| compound | theory | vibrational zero-point correction to the saddle-point energy for permeation, measured from the free gas [eV] |
|---|---|---|
| free-standing porous graphene (one hexagon of six atoms removed, all 6 edge atoms singly H-terminated) with one NO molecule on it | r2SCAN+rVV10 | 0.032 |